First-principles data

* Sn_2 on Ru(0001) with every fcc hollow filled by H, energetically preferred flat adsorption geometry: r2SCAN+rVV10 closest Sn···Sn contact within the cluster 3.05 Å, d_min to surface Ru 2.69 Å, cluster net charge from Bader analysis 0.89 e, m_s of the cluster (Hirshfeld, net) 0.0 Bohr magnetons, energy to detach the cluster from the support with its shape held frozen (positive if bound) 4.98 eV
* a 5-atom Sn cluster on Mo(110), with half a layer of O in threefold hollows (2×1), lowest flat-lying form: r2SCAN+rVV10 closest Sn···Sn contact within the cluster 2.98 Å, d_min to surface O 2.16 Å, cluster net charge from Bader analysis 1.61 e, m_s of the cluster (Hirshfeld, net) 0.0 Bohr magnetons, energy to detach the cluster from the support with its shape held frozen (positive if bound) 9.50 eV